{"formula": "the gas-phase dissociative ionization e⁻ + Ni(acac) → Ni + acac⁺ (rearranged) + 2 e⁻", "case": "acac: acetylacetonato", "xc": "r2SCAN-D4//ωB97X-D3(BJ)", "remark": "not checked against measurements; an electronic state is unsure", "reaction threshold energy from thermochemistry at 0 K [eV]": 12.54}
{"formula": "gas-phase reaction e + TeBr(NH₂) → Te(NH₂) + Br⁺ + 2e", "xc": "B2GP-PLYP-D3(BJ)//ωB97X-D3(BJ)", "remark": "not checked against measurements", "reaction threshold energy from thermochemistry at 0 K [eV]": 13.92}
{"formula": "gas-phase ion-pair formation e⁻ + AlH(NEt2) → Al(NEt2)⁺ + H⁻ + e⁻", "xc": "B2GP-PLYP-D3(BJ)//ωB97X-D3(BJ)", "remark": "not checked against measurements", "reaction threshold energy from thermochemistry at 0 K [eV]": 8.80}
{"formula": "the gas-phase dissociative electron attachment e⁻ + TaO(OH)3 → TaO(OH)2 + OH⁻", "xc": "CCSD(T)//ωB97X-D3(BJ)", "remark": "not checked against measurements", "reaction threshold energy from thermochemistry at 0 K [eV]": 3.71}
{"formula": "the gas-phase ion-pair formation e⁻ + Ru(allyl)I(CO)2 → Ru(allyl)(CO)2⁺ + I⁻ + e⁻", "xc": "ωB97M-V//ωB97X-D3(BJ)", "remark": "not checked against measurements", "reaction threshold energy from thermochemistry at 0 K [eV]": 6.35}
{"formula": "gas-phase dissociative electron attachment e⁻ + MeNO2 → CH2NO2 + H⁻", "case": "parent molecule: nitromethane", "xc": "ωB97M-V//ωB97X-D3(BJ)", "remark": "not checked against measurements", "reaction threshold energy from thermochemistry at 0 K [eV]": 3.52}
{"formula": "the gas-phase dissociative ionization e⁻ + SiCl2(NCO) → SiCl(NCO) + Cl⁺ + 2 e⁻", "xc": "ωB97M-V//ωB97X-D3(BJ)", "remark": "not checked against measurements", "reaction threshold energy from thermochemistry at 0 K [eV]": 15.74}
{"formula": "CF₃⁻ formation from CF₃OCF₃ by gas-phase DEA with loss of neutral CF₃O", "case": "parent molecule: bis(trifluoromethyl) ether", "xc": "B2GP-PLYP-D3(BJ)//ωB97X-D3(BJ)", "remark": "not checked against measurements", "reaction threshold energy from thermochemistry at 0 K [eV]": 2.77}
{"formula": "gas-phase DEA reaction InH₂Cl + e⁻ → InH₂⁻ + Cl", "xc": "PBE0-D3(BJ)//ωB97X-D3(BJ)", "remark": "not checked against measurements", "reaction threshold energy from thermochemistry at 0 K [eV]": 2.83}
{"formula": "the gas-phase dissociative electron attachment e⁻ + ZrCl2I → ZrCl2⁻ + I", "xc": "PBE0-D3(BJ)//ωB97X-D3(BJ)", "remark": "not checked against measurements; includes a large, rough spin-orbit shift", "reaction threshold energy from thermochemistry at 0 K [eV]": 2.50}
{"formula": "electron-impact cracking of GaH₂Br gas to GaHBr⁺ + H + 2e⁻", "xc": "r2SCAN-D4//ωB97X-D3(BJ)", "remark": "not checked against measurements", "reaction threshold energy from thermochemistry at 0 K [eV]": 10.69}
{"formula": "NO⁻ formation from Co(CO)(NO)(N₂) by gas-phase DEA with loss of neutral Co(CO)(N₂)", "xc": "PBE0-D3(BJ)//ωB97X-D3(BJ)", "remark": "not checked against measurements; the double hybrid and the other functionals disagree", "reaction threshold energy from thermochemistry at 0 K [eV]": 1.49}
{"formula": "the gas-phase dissociative electron attachment e⁻ + EtSH → CH2SH⁻ + CH3", "case": "parent molecule: ethanethiol", "xc": "PBE0-D3(BJ)//ωB97X-D3(BJ)", "remark": "not checked against measurements", "reaction threshold energy from thermochemistry at 0 K [eV]": 2.99}
{"formula": "gas-phase dissociative ionization e⁻ + SiCl2(NMe3) → SiCl(NMe3)⁺ + Cl + 2 e⁻", "xc": "ωB97M-V//ωB97X-D3(BJ)", "remark": "not checked against measurements", "reaction threshold energy from thermochemistry at 0 K [eV]": 10.23}
{"formula": "gas-phase dissociative ionization e⁻ + Si(OMe)3(OiPr) → Si(OMe)3⁺ + OiPr + 2 e⁻", "xc": "r2SCAN-D4//ωB97X-D3(BJ)", "remark": "not checked against measurements", "reaction threshold energy from thermochemistry at 0 K [eV]": 11.27}
{"formula": "gas-phase ion-pair dissociation e⁻ + SiF₂ClI → SiF₂Cl⁺ + I⁻ + e⁻", "xc": "CCSD(T)//ωB97X-D3(BJ)", "remark": "not checked against measurements", "reaction threshold energy from thermochemistry at 0 K [eV]": 8.85}
{"formula": "gas-phase ion-pair dissociation e⁻ + BHFCl → BFCl⁺ + H⁻ + e⁻", "xc": "CCSD(T)//ωB97X-D3(BJ)", "remark": "not checked against measurements", "reaction threshold energy from thermochemistry at 0 K [eV]": 11.67}
{"formula": "gas-phase DEA pathway of TiF₃(NH₃) with TiF₃⁻ as the ionic fragment and NH₃ as the neutral fragment", "xc": "r2SCAN-D4//ωB97X-D3(BJ)", "remark": "not checked against measurements", "reaction threshold energy from thermochemistry at 0 K [eV]": 0.00}
{"formula": "gas-phase dissociative electron attachment e⁻ + Ir(MeCp)2 → Ir(MeCp)⁻ + MeCp", "xc": "ωB97M-V//ωB97X-D3(BJ)", "remark": "not checked against measurements", "reaction threshold energy from thermochemistry at 0 K [eV]": 3.57}
{"formula": "gas-phase ion-pair formation e⁻ + MoO2MeCl → MoO2Me⁺ + Cl⁻ + e⁻", "xc": "B2GP-PLYP-D3(BJ)//ωB97X-D3(BJ)", "remark": "not checked against measurements", "reaction threshold energy from thermochemistry at 0 K [eV]": 9.44}
{"formula": "gas-phase ion-pair dissociation e⁻ + WHF₃ → WF₃⁺ + H⁻ + e⁻", "xc": "B2GP-PLYP-D3(BJ)//ωB97X-D3(BJ)", "remark": "not checked against measurements; a ground state's spin is unsure", "reaction threshold energy from thermochemistry at 0 K [eV]": 10.72}
{"formula": "reaction CF₃CO(g) + e⁻ → CF₂CO⁻(g, rearranged) + F(g)", "case": "parent molecule: trifluoroacetyl radical", "xc": "ωB97M-V//ωB97X-D3(BJ)", "remark": "not checked against measurements", "reaction threshold energy from thermochemistry at 0 K [eV]": 2.50}
{"formula": "gas-phase dissociative ionization e⁻ + Si(SiMe3)F3 → SiF3⁺ + SiMe3 + 2 e⁻", "xc": "PBE0-D3(BJ)//ωB97X-D3(BJ)", "remark": "not checked against measurements", "reaction threshold energy from thermochemistry at 0 K [eV]": 12.86}
{"formula": "gas-phase CoCl⁺ production via e⁻ + CoCl(CO) → CoCl⁺ + CO + 2e⁻", "xc": "CCSD(T)//ωB97X-D3(BJ)", "remark": "not checked against measurements", "reaction threshold energy from thermochemistry at 0 K [eV]": 10.57}